When a gallium-on-silicon substitution complexed with potassium at an interstitial site in low quartz (SiO₂) (charge +1, spin 1/2, about C1 symmetry, nucleus: O with 1 Si at 1.62 Å, 1 Ga at 1.81 Å and 1 K at 2.77 Å, 2.47 Å from the atom with the most spin) is calculated with HSE06 hybrid DFT (remark: HSE06, which gave the structure, may spread the hole too far), the principal component of A(¹⁷O) with the smallest absolute value is 11.2 MHz, the ¹⁷O A-tensor eigenvalue of intermediate magnitude is 11.8 MHz, the ¹⁷O A-tensor eigenvalue of largest magnitude is -99.8 MHz and the core contribution to the ¹⁷O Fermi contact term is 31.1 MHz.

When Ga on Zr's site in monoclinic ZrO2 (space group P21/c) (charge +1, spin 1, about C1 symmetry, nucleus: O with 1 Ga at 2.13 Å and 2 Zr at 2.28 to 2.36 Å, with the most spin) is calculated with HSE06 hybrid DFT (remark: a lower, rearranged state exists), the principal component of A(¹⁷O) with the smallest absolute value is 39.9 MHz, the ¹⁷O A-tensor eigenvalue of intermediate magnitude is 41.6 MHz, the ¹⁷O A-tensor eigenvalue of largest magnitude is -153 MHz and the core contribution to the ¹⁷O Fermi contact term is 56.0 MHz.

When C on Al's site next to Ca on Al's site in α-Al2O3 (space group R-3c) (charge -1, spin 1/2, about C1 symmetry, nucleus: O with 1 C at 1.43 Å and 3 Al at 1.91 to 2.11 Å, 1.43 Å from the atom with the most spin) is calculated with HSE06 hybrid DFT, the principal component of A(¹⁷O) with the smallest absolute value is -25.5 MHz, the ¹⁷O A-tensor eigenvalue of intermediate magnitude is -27.4 MHz, the ¹⁷O A-tensor eigenvalue of largest magnitude is -57.2 MHz and the core contribution to the ¹⁷O Fermi contact term is 5.74 MHz.

When an antimony-on-hafnium substitution in zircon-type HfSiO₄ (charge -2, spin 1/2, about D2d symmetry, nucleus: O with 1 Si at 1.65 Å and 2 Hf at 2.08 to 2.21 Å, 4.31 Å from the atom with the most spin, mean of 4 alike) is calculated with HSE06 hybrid DFT (remark: this charge is never the stable one), the principal component of A(¹⁷O) with the smallest absolute value is -2.76 MHz, the ¹⁷O A-tensor eigenvalue of intermediate magnitude is -2.78 MHz, the ¹⁷O A-tensor eigenvalue of largest magnitude is -3.80 MHz and the core contribution to the ¹⁷O Fermi contact term is 0.08 MHz.